Computed values

Crystal  Symmetry  System  Method  Result
Fe3NiAs2  Pm, monoclinic  -  r²SCAN  energy of formation -0.07 eV per atom
Sr2C3ON4(CO3)  P1  -  r²SCAN+rVV10  bulk modulus 69 GPa
Mn5As4  P6_3/mcm, hexagonal  -  r²SCAN  net moment 0.42 μB per atom
Cs3LaI6  P42/m  -  r²SCAN+rVV10  energy of formation -1.81 eV per atom
CsTlSe2  I-4m2, tetragonal  -  HSEsol  net moment 0.00 μB per atom
NaB3C  P4/mbm, tetragonal  -  r²SCAN  volume 9.2 Å³ per atom
Rb2TlInH4  Pmmn  -  HSE06  net moment 0.00 μB per atom
CsSb(PO4)2  P-3, trigonal  -  r²SCAN  energy of formation -2.19 eV per atom
MnPO4  P2_1/c, monoclinic  -  r²SCAN+U+rVV10  volume 11.1 Å³ per atom
ReOs8Ir  R3m  -  r²SCAN  bulk modulus 421 GPa
Hg2SnS4  I-4  -  r²SCAN+rVV10  density 6.14 g/cm³; energy above competing phases 52 meV/atom; cohesive energy 2.77 eV/atom
Fe2IrTcO8  C2, monoclinic  -  r²SCAN  density 6.99 g/cm³; energy above competing phases 67 meV/atom; cohesive energy 5.16 eV/atom; states at Fermi level 0.26 per eV per atom
VWN2  R3m, rhombohedral  -  r²SCAN  largest atomic moment 1.73 μB; magnetisation 0.00 T; size of the spin polarisation at Fermi level 0.0 %; lead of parallel spins over the best other order -353.9 meV per magnetic atom
Ag2PS3  P-1, triclinic  -  r²SCAN+D4  energy of formation -0.24 eV per atom
Na3VS4  I-43m  -  PBE  energy of formation -1.03 eV per atom
K2CuRhCl6  Fm-3m, cubic  non-spin-polarized  HSEsol  volume 22.1 Å³ per atom
Cs3Fe2Br9  P6_3/mmc, hexagonal  -  r²SCAN+rVV10  largest atomic moment 3.89 μB; magnetisation 0.00 T; lead of parallel spins over the best other order -8 meV per magnetic atom
double perovskite Ba2ScTaO6  Fm-3m, cubic  -  r²SCAN  energy of formation -3.51 eV per atom
Li2AgSb  F-43m, cubic  -  HSE06  net moment 0.00 μB per atom
Sc2Ni3As  P6_3/mmc, hexagonal  -  PBE  volume 14.3 Å³ per atom
Th2N2S  P-3m1, trigonal  -  HSE06  calculated least direct gap 2.62 eV
Mn2V4O13  P-1  -  r²SCAN+U  volume 18.7 Å³ per atom
K5Ba2MnSi2  Amm2  -  r²SCAN  net moment 0.02 μB per atom
U2Ti  P6/mmm  -  PBE  calculated band gap 0.00 eV